At the r2SCAN level, interstitial H near the interfaces of Hf0.5Zr0.5O2 over SiO2 on Si(001) (0.7 Å into the amorphous SiO2 from interface 2, the first interface of SiO2 with Hf0.5Zr0.5O2, bonded to 1 O at charge +1, bonded to 1 Si at charge -1, Fermi level at the VBM of Si, against H2 molecules) (remark: one site in one model; includes a wider rearrangement of the stack; its depth differs with its charge; not checked against measurements) shows an E_f (q = -1) of 0.02 eV.
At the RPBE//rev-vdW-DF2 level, HCO on the methylcyclopentadienyl-modified Ir(211) slab (initial MeCp surface density 1.6 per nm²) (periodic surface cell of 1.82 square nanometres) (remark: the same calculation in rev-vdW-DF2 missed its lab check on clean surfaces) shows a formation energy relative to CH4(g), H2O(g) and H2(g) of 1.22 eV.
At the optB88-vdW//rev-vdW-DF2 level, a single H atom bound to the Al/Ni-terminated NiAl(110) slab already bearing 6.4 O adatoms per nm² (periodic surface cell of 0.94 square nanometres) (remark: the same calculation in rev-vdW-DF2 missed its lab check on clean surfaces; the search may have missed a lower arrangement of the layer) shows a reaction energy of formation from gaseous H2 of -0.24 eV and an adsorption energy relative to that on the clean surface (positive = destabilized) of 0.01 eV.
According to HISS, extra O atom at an interstitial site near the amorphous HfO2/amorphous In2O3 interface (a-In2O3, 6.8 Å from interface 1, neighbours 1 In + 2 O at q = +2, 4 In at q = -2, EF = VBM of a-In2O3, μ from the O2 molecule) (remark: one site in one model; includes a wider rearrangement of the stack; its depth differs with its charge; not checked against measurements) has an E_f (q = -2) of 6.01 eV.
At the HSE06 level, a single oxygen vacancy near the interface between (100)-oriented orthorhombic Hf0.5Zr0.5O2 and the amorphous Al2O3 beneath it (0.1 Å into the amorphous Al2O3 from interface 2, at a site bonded to 2 Al + 1 Hf + 1 Zr, Fermi level at the VBM of orthorhombic Hf0.5Zr0.5O2, against O2 molecules) (remark: one site in one model; not checked against measurements) shows an E_f (q = +1) of 1.74 eV, an E_f (q = 0) of 5.80 eV and an E_f (q = -1) of 10.79 eV.
At the optB88-vdW//rev-vdW-DF2 level, AlI4 adsorbed on Al/Cu-terminated θ-CuAl2(101) (remark: the same calculation in rev-vdW-DF2 missed its lab check) shows an E_f [reference phases: Al(s), HI(g), H2(g)] of -5.85 eV.
According to optB88-vdW//rev-vdW-DF2, SiH2I adsorbed on Si-terminated tetragonal WSi2(112) precovered with 4.8 CH3 per nm² (periodic surface cell of 1.24 square nanometres) (remark: the same calculation in rev-vdW-DF2 missed its lab check on clean surfaces; the surface itself rearranges) has a formation energy relative to SiH4(g), HI(g) and H2(g) of -1.20 eV.
According to r2SCAN+rVV10//rev-vdW-DF2, atomic O adsorbed on Mo(321) precovered with 1.2 PhEt per nm² (1.67 nm² cell, PhEt: ethylbenzene) (remark: the same calculation in rev-vdW-DF2 missed its lab check on clean surfaces) has a ΔE_form (ref. H2O(g) and H2(g)) of -2.01 eV.
At the RPBE//rev-vdW-DF2 level, CHOH adsorbed on Ru(0001) precovered with 2.9 CH2CHCH2 per nm² (1.02 nm² cell) (remark: the same calculation in rev-vdW-DF2 missed its lab check on clean surfaces; an adsorbed state may be short-lived) shows a formation energy relative to CH4(g), H2O(g) and H2(g) of 2.50 eV and an adsorption energy relative to that on the clean surface (positive = destabilized) of 0.52 eV.
At the r2SCAN+rVV10//rev-vdW-DF2 level, Al(N(CH3)2)2Cp on the Al-terminated Ni2Al3(10-11) slab (remark: the same calculation in rev-vdW-DF2 missed its lab check; an adsorbate's ring lies on the surface, and has nearly left its metal) shows an energy of formation from gaseous Al(N(CH3)2)2Cp of -3.52 eV and an energy of formation from Al(s), CH4(g), NH3(g) and H2(g) of 6.93 eV.
According to HISS, Si-site Zn near the a-SiO2/a-InGaZnO4 interface (0.5 Å into the amorphous SiO2 from interface 2, at a site bonded to 4 O, Fermi level at the VBM of amorphous InGaZnO4, against hcp Zn and Si) (remark: one site in one model; includes a wider rearrangement of the stack; not converged with the cell's size; a hybrid's energy for a metal is a doubtful reference; not checked against measurements) has an E_f (q = -1) of 9.24 eV and an E_f (q = -2) of 11.25 eV.
At the optB88-vdW//rev-vdW-DF2 level, TiCp2 adsorbed on Si-terminated TiSi(210) (axes b < c < a) (remark: the same calculation in rev-vdW-DF2 missed its lab check; the surface itself rearranges) shows an E_f [reference phases: Ti(s), CH4(g), H2(g)] of 8.95 eV.
At the HISS level, a single oxygen vacancy near the interface between (100)-oriented orthorhombic HfO2 and the amorphous SiO2 beneath it (0.3 Å into the orthorhombic HfO2 from interface 2, at a site bonded to 2 Hf + 1 Si, Fermi level at the VBM of orthorhombic HfO2, against O2 molecules) (remark: one site in one model; not checked against measurements) shows an E_f (q = 0) of 6.03 eV, an E_f (q = -1) of 11.95 eV and an E_f (q = -2) of 18.28 eV.
According to r2SCAN, interstitial O in amorphous In-Zn oxide (In:Zn = 5:1) (at a site where it rests at charge 0 as a peroxide ion, with O bonded to In at 2.13 Å, In at 2.21 Å, and O bonded to In at 2.14 Å, In at 2.33 Å, In at 2.63 Å, Fermi level at the conduction band minimum, against ½O2) (remark: a learned potential made the glass; not checked against measurements, and a related check on crystals missed; one site in one model; includes a lasting rearrangement of the glass) has an E_f (q = -2) of 0.20 eV.
At the HSE06 level, interstitial H near the interface of SiO2 on Si0.75Ge0.25(110) strained to Si (0.3 Å into the Si0.75Ge0.25 from interface 1, bonded to 2 Si at charge +1, bonded to 1 Si at charge -1, Fermi level at the VBM of Si0.75Ge0.25, against H2 molecules) (remark: one site in one model; not checked against measurements) shows an E_f (q = +1) of 0.71 eV and an E_f (q = -1) of 1.76 eV.
According to rev-vdW-DF2, C2 adsorbed on Ru/Si-terminated CsCl-type RuSi(110) precovered with 14.4 Si per nm² (0.97 nm² cell) (remark: this method missed its lab check on clean surfaces) has a ΔE_form (ref. CH4(g) and H2(g)) of 4.01 eV and an adsorption energy relative to that on the clean surface (positive = destabilized) of -0.31 eV.